α-cristobalite SiO₂(101) surface with 4.9 single silanol groups per nm², band of the O-H stretch of OH bonded to Hf (the 2nd highest in wavenumber of 3 such; one mode per cell) at the reacting site after the step O-HfCl(OH)2* + H2O → O-Hf(OH)3* + HCl (earlier: HfCl4 binds at O-H and loses Cl as HCl, then H2O replaces the grafted group's Cl with OH, releasing HCl (twice)), A_cell = 1.6 nm²
functional: r2SCAN+rVV10
remark: not checked against measurements; the product may have lower forms
infrared band strength per cell for out-of-plane polarisation: 0.4 km/mol